Computed values

At the HSE06+D3(BJ)//r2SCAN+rVV10 level, a 6-atom Rh cluster on hydroxylated α-Al2O3(0001), with 15.3 bridging OH per nm² (lowest form found, unreacted with the surface) (remark: the same calculation in r2SCAN+rVV10 missed its lab check; the program warned about an electronic state) shows an Eb = [n E_adatom/slab − E_cluster/slab − (n − 1) E_slab]/n of 1.64 eV, a binding energy per atom relative to free atoms (positive = bound) of 2.69 eV and an energy required to break up into separate 4- and 2-atom clusters on the surface of 3.20 eV. At the r2SCAN level, diffusion of molybdenum-site manganese via molybdenum vacancies in cubic molybdenum (#229) (path: the lowest for long-range travel) (remark: a rival form or path lies close; the same calculation in PBEsol missed its lab check) shows a minimum eigenvalue of ΔPij = Pij(saddle) − ⟨Pij(ground state)⟩, averaged over orientations, P being the elastic dipole tensor (positive for expansion) of -5.3 eV, a ΔP2 (ΔP1 ≤ ΔP2 ≤ ΔP3), principal values of the saddle-point elastic dipole minus the orientation-averaged ground-state dipole, positive = expansive of 0.2 eV and a largest principal value of the saddle-point elastic dipole tensor relative to the orientationally averaged ground-state dipole tensor (positive for lattice expansion) of 1.6 eV. According to rev-vdW-DF2, C2H2(ads) → CHC(ads) + H(ads) on ε-TaN(10-11) (N termination) has a transition-state C–H bond length for the bond being broken of 1.88 Å, a magnitude of the imaginary vibrational wavenumber at the saddle point, slab kept rigid of 825 cm^-1, a net adsorbate charge at the transition state from Bader analysis of -1.49 e and a ZPE correction to the forward barrier of -0.18 eV. At the ωB97M-V/SMD//B3LYP-D4 level, the first intermediate in the cleavage of the Si–Ge bond of the SiGe cluster model SiH2(OH)-GeH3 by OH⁻ in water (3 further explicit waters, etchant at 1 mol/L, associative path; at this point: adduct) shows a bond order (Wiberg) of the Si–Ge linkage to the departing fragment of 0.70, an IAO charge on the central Si atom of 1.09 e and an IAO charge on the leaving Ge of -0.03 e. According to r2SCAN+rVV10, polar orthorhombic (Pca21) Hf0.5Zr0.5O2 with Mg on 3.12% of the cation sites and compensating vacancies on 1.56% of the O sites (epitaxially strained to the (001) plane of the polar phase at 0% biaxial strain, in its own lowest-energy orientation, single Zr16Hf15MgO63 SQS) has a V/N_cation of 33.50 Å3 and a mean in-plane stress (tensile positive) of 0.0 GPa. According to r2SCAN+rVV10, Bi in place of Ba at the 180° domain wall on (100) in tetragonal BaTiO3 (with a and b clamped to SrTiO3, charge +1, defect at (0, 0, 0) of the non-polar parent's cell, one defect per 65 Å² of wall, wall moving held flat) (remark: not checked against measurements; the defect partly reverses its neighbours; uncorrected for its images' field, which can attract the wall) has a barrier to the wall stepping through the defect in the more favorable direction of 0.143 eV, a harder-direction activation barrier for a domain-wall step across the defect of 0.521 eV, an Ea for domain-wall motion past the defect (overall, easy direction) of 0.523 eV and a largest overall uphill energy for the domain wall to get past the defect, harder of the two directions of 0.523 eV. According to LAK on r2SCAN geometries, an O atom (bonded to 2 Ga and 1 Zn; 3.09 Å from the defect) at interstitial H (charge -1; as a hydroxyl; nearest metals Ga at 2.4 Å, Zn at 2.5 Å, Zn at 2.5 Å, Zn at 2.9 Å and Ga at 3.1 Å) in low-density amorphous InGaZnO4 (5.53 g/cm³) (remark: such values missed their lab check; a learned potential made the glass; it may ionize in a larger cell; metals trap two of the electrons, and in HSE06 such forms are almost never as stable as charge +1; includes a lasting rearrangement of the glass) has a C_Q (e²qQ/h) of ¹⁷O of 3.86 MHz. At the r2SCAN level, MnP-type NiSi(010) with one adsorbed Si atom per cell (114 Å² surface cell) (remark: not checked against measurements) shows a k∥-conserving fraction of electron reflection of 0.42 and a fraction of electrons reflected into a different band of 0.60. At the r2SCAN level, the H_i-O_Ir defect pair (O off-center) in cubic iridium (#225) (108-site cell, pair separation 2.13 Å, no common host neighbours, H with 2 and O with 3 Ir neighbours) shows a change in relaxation volume upon pair formation of -0.5 Å3, a maximum host-atom displacement of 0.13 Å, a Bader charge on H of 0.02 e, a shortest H-Ir interatomic distance of 1.80 Å, a Bader charge on O of -0.80 e and a shortest O-Ir interatomic distance of 1.99 Å. According to r2SCAN-D4//ωB97X-D3(BJ), the gas-phase protolysis Ir(MeCp)(chd) + CH3OH → Ir(CH3O)(chd) + MeCpH (MeCpH: 1-methylcyclopentadiene, chd: 1,3-cyclohexadiene) (remark: the same calculation in ωB97M-V missed its lab check on transition metals' reaction enthalpies) has a molar reaction enthalpy ΔrH at T = 298 K of 148.5 kJ mol⁻¹. According to HSE06, hydrogen interstitial close to the amorphous HfO2/amorphous SiO2 interface (4.0 Å from interface 2 in a-HfO2, bonded to 1 O for q = +1 and to 3 Hf for q = -1) (remark: one site in one model; its depth differs with its charge; this method missed its lab check) has a thermodynamic charge-state transition energy (+1/-1) measured from the valence band top of amorphous HfO2 of 4.01 eV, an energy from the +1/-1 transition level up to the amorphous HfO2 CBM of 1.54 eV, a thermodynamic charge-state transition energy (+1/-1) measured from the valence band top of amorphous SiO2 of 4.54 eV and an energy from the +1/-1 transition level up to the amorphous SiO2 CBM of 2.93 eV. According to scalar-relativistic LDA, the carbon–lead neutral-atom pair in isolation (vs. Ecm, classical scattering on the repulsive part of V(r), lowest state found) (remark: not checked against measurements) has a diffusion cross section at 100 eV of 2.94 Å², a diffusion cross section at 300 eV of 1.75 Å², a diffusion cross section at 1000 eV of 0.879 Å² and a diffusion cross section at 3000 eV of 0.408 Å². At the DD-PBE0 level, an O vacancy holding two H in amorphous Ga-Zn oxide (Ga:Zn = 2:1) (Fermi level at the conduction band minimum, against ½O2 and ½H2) (remark: a learned potential made the glass; not checked against measurements) shows a standard deviation of the formation energy over sites, charge state +2 of 0.62 eV and a standard deviation of the formation energy over sites, charge state 0 of 0.25 eV. At the HSE06 on r2SCAN geometries level, the 96 O atoms in amorphous indium gallium zinc oxide with an atomic ratio of In:Ga:Zn = 4:2:3 (undefected host, quenched structure no. 4) (remark: such values missed their lab check; a learned potential made the glass) shows an all-site mean magnitude of C_Q (e²qQ/h) for ¹⁷O of 3.47 MHz, an average absolute ¹⁷O NQCC (C_Q) across the 35 sites bonded to 3 metal cations of 4.88 MHz and an average absolute ¹⁷O NQCC (C_Q) across the 59 sites bonded to 4 metal cations of 2.58 MHz. At the harmonic transition-state theory on rev-vdW-DF2 level, the reaction WO2F* → WO2* + F* on W(110) (remark: this method missed its lab check on barriers) shows a log10 k_fwd (s⁻¹) at 200 °C of -0.7, a log10 k_fwd (s⁻¹) at 300 °C of 1.6, a log10 k_fwd (s⁻¹) at 400 °C of 3.2 and a common logarithm of the rate constant of the back reaction in s⁻¹ per site, at 300 °C and unit coverages of 3.0. At the harmonic transition-state theory on optB88-vdW//rev-vdW-DF2 level, the reaction Al(C2H5)2(EtCp)* → Al(C2H5)2* + (EtCp)* on Al-terminated RuAl(100) (remark: the same calculation in rev-vdW-DF2 missed its lab check on barriers; no saddle, and the path may rise further) shows a log10 k_fwd (s⁻¹) at 200 °C of 12.0, a log10 k_fwd (s⁻¹) at 300 °C of 12.1, a log10 k_fwd (s⁻¹) at 400 °C of 12.2, a common logarithm of the rate constant of the back reaction in s⁻¹ per site, at 300 °C and unit coverages of 11.5 and a base-10 logarithm of the reactive sticking coefficient at 300 °C of 0.0. At the r2SCAN on r2SCAN+rVV10 geometries level, a W atom (in F5H5HfN3W; bonded to N and 5 F) of the adsorbed product of the step Hf-N-H* + WF6 → Hf-N-WF5* + HF (earlier: HfCl4 binds at N-H and loses Cl as HCl, then NH3 replaces the grafted group's Cl with NH2, releasing HCl (three times)) on NH2- and NH-covered beta-phase Si3N4(0001) (6.0 and 6.0 per nm², respectively) (θ = 0.67 nm⁻²) (remark: the product may have lower forms) shows a ground-state q_Bader(W) of 3.02 e. According to PBEsol, Ti_Si-V_Si pair in orthorhombic titanium monosilicide (#62) (remark: the same calculation in r2SCAN missed its lab check on diffusion in compounds) has an effective formation energy at 300 °C and exact stoichiometry of 4.85 eV. At the HSE06//r2SCAN+rVV10 level, hydroxylated bixbyite In2O3(111), with 3.4 bridging OH per nm², after replacing 0.6 OH per nm² by F (1.78 nm² cell) shows a surface-modification-induced change in vacuum level relative to the electrostatic potential at the slab center of 0.25 eV. According to harmonic transition-state theory on RPBE//rev-vdW-DF2, the reaction CH3NHC* → CH2NHC* + H* on Si-terminated CoSi2(111) has a log10 k_fwd (s⁻¹) at 200 °C of -5.3, a log10 k_fwd (s⁻¹) at 300 °C of -2.3, a log10 k_fwd (s⁻¹) at 400 °C of -0.2 and a common logarithm of the rate constant of the back reaction in s⁻¹ per site, at 300 °C and unit coverages of 0.4. At the harmonic transition-state theory on RPBE//rev-vdW-DF2 level, NH(ads) + O(ads) → OH(ads) + N(ads) on Si-terminated tetragonal WSi2(112) (remark: the surface itself rearranges) shows a log10 k_fwd (s⁻¹ per site, unit coverages) at 200 °C of 8.4, a log10 k_fwd (s⁻¹ per site, unit coverages) at 300 °C of 9.2 and a log10 k_fwd (s⁻¹ per site, unit coverages) at 400 °C of 9.8. At the HSE06 level, trivalent Ge center back-bonded to two Ge atoms and one O atom near the Ge(001)/SiO2 interface (0.6 Å into the Ge from interface 1, total charge 0, reaction: Ge-H → bare Ge + H in a nearby bond) (remark: one path at one site in one model; not checked against measurements) shows a ΔE‡ (forward) of 1.94 eV, an activation energy of the reverse reaction of 0.63 eV and a reaction energy of 1.31 eV. According to PBEsol ΔSCF on r2SCAN+rVV10 geometries, a surface Ru atom (bonded to 9 Ru, and to Cl of the adsorbate; 1.2 Å below the adsorbate-free surface's top heavy atom) beside intact adsorbed SiCl2 on Ru(0001), with a quarter layer of O in hcp hollows (2×2) (coverage 0.99 per nm²) (remark: its lab check passed, but had no case like this; a bond of the surface opens) has a BE(Ru 3d5/2) relative to the Fermi edge with single-line experimental calibration of 279.73 eV and a Ru 3d5/2 CLS relative to the substrate component of -0.26 eV. At the HSE06 on r2SCAN geometries level, an O atom (bonded to 1 Ga and 2 Zn; 3.64 Å from the defect) at interstitial H (charge +1; as a hydroxyl; nearest metals Ga at 2.4 Å, Zn at 2.5 Å, Zn at 2.6 Å, Ga at 2.8 Å and Zn at 3.1 Å) in amorphous GaZnO_x (Ga/Zn = 1/2) (remark: such values missed their lab check; a learned potential made the glass) shows a C_Q (e²qQ/h) of ¹⁷O of 4.73 MHz. According to r2SCAN ΔSCF on r2SCAN+rVV10 geometries, a C atom (bonded to 3 H and Si; one of 3 alike) of intact adsorbed SiMe3(OMe) on pristine Cu(111) (θ = 1.14 nm⁻²) (remark: not checked against measurements) has an initial-state part of the C 1s shift (relative to C bonded to 3 H and Si in gaseous SiMe3(OMe), after adding the adsorbate-free surface's work function) of 1.15 eV. According to HSE06 on r2SCAN geometries, an In atom (neighbours O at 1.99, 2.10, 2.13, 2.14 and 2.16 Å; nearest metal Zn at 3.03 Å; 4.24 Å from the defect) at interstitial H (charge 0; as H on metal; nearest metals Zn at 1.7 Å, In at 2.2 Å, Zn at 2.4 Å, Zn at 2.6 Å and Zn at 3.2 Å) in amorphous In-Ga-Zn oxide (In:Ga:Zn = 1:1:2) (remark: a learned potential made the glass; the structure isn't a minimum in HSE06; this method's Ga and In couplings were 30 to 70% too small in two measured radicals; the isotropic part lacks core polarization; this form is never the stable one in HSE06) has a ¹¹⁵In hyperfine tensor average (Axx + Ayy + Azz)/3 of -26.9 MHz, a principal ¹¹⁵In hyperfine coupling constant of least magnitude of -23.5 MHz, a ¹¹⁵In A-tensor principal value (middle by absolute value) of -28.3 MHz and an A_max(¹¹⁵In) (hyperfine principal value of largest magnitude) of -28.9 MHz. According to rev-vdW-DF2, ethanethiol adsorbed on clean NiAl(110) (molecularly adsorbed at 1.08 per nm²) (remark: the same calculation in r2SCAN+rVV10 missed its lab check) has an E_ads (negative for stable adsorption) of -0.71 eV. According to r2SCAN+rVV10, a surface C atom (bonded to 3 H, and to C of the adsorbate; 1.7 Å below the adsorbate-free surface's top heavy atom) beside reacted butanal (turned into C5H11O (with CH3 from the slab, on Si)) on CH3-functionalized a-SiO2 with 4.1 Si-CH3 sites per nm² (θ = 0.69 nm⁻²) (remark: one small patch, and a learned potential made the glass; other products may be lower) has a r(C-H) of 1.09 Å and a C–C bond length to the adsorbate of 1.52 Å. At the a collision-limit estimate on CCSD(T)//PBE0-D3(BJ) level, the gas-phase reaction ZnCl(NEt2) → ZnCl + NEt2 (remark: not checked against measurements) shows an upper bound on log10(k∞/s⁻¹) at 200 °C of -16.0, an upper bound on log10(k∞/s⁻¹) at 300 °C of -9.9 and an upper bound on log10(k∞/s⁻¹) at 400 °C of -5.7. According to HSE06, P_O in alpha-quartz germanium dioxide (remark: a charge may not be stable; the host's gap may be too narrow; not checked against measurements) has a (4+/3+) level relative to the valence band maximum of 1.48 eV and a (4+/3+) level's depth below the conduction band minimum of 4.37 eV. According to LAK on r2SCAN geometries, a Ga atom (neighbours O at 1.90, 1.95, 1.96, 2.00, 2.02 and 2.05 Å; nearest metal Ga at 2.78 Å; 4.7 Å from the defect) at an O vacancy holding one H (charge 0; as H on metal; the missing O was bonded to 3 Ga; nearest metals Ga at 1.6 Å, Ga at 1.8 Å, Ga at 2.3 Å, Ga at 3.4 Å and Ga at 3.5 Å) in amorphous Ga-Zn oxide (Ga:Zn = 5:1) (remark: a learned potential made the glass; this form is never the stable one in HSE06) has a s-projected atomic spin population (PAW sphere) of 0.003 electrons, a np↑ − np↓ within the atomic PAW sphere of 0.003 electrons and a d spin density integrated over the atom's PAW sphere of 0.001 electrons. According to PBEsol on rescaled r2SCAN geometries, a freestanding (11-20) thin film (t = 1.13 nm) of hexagonal molybdenum phosphide (#187) ([0001] transport, 7 ML slab, 300 K) (remark: not checked against measurements; functionals differ widely on its moments; very sensitive to the Fermi level) has a ballistic conductance normalised to width of 6.47 G₀/nm, a Sharvin conductance per unit area of 0.445 ×10¹⁵ S/m², a ballistic conductance per unit area normalised by its bulk value of 0.587 and a fraction of bulk conductivity at the same constant scattering time of 0.242.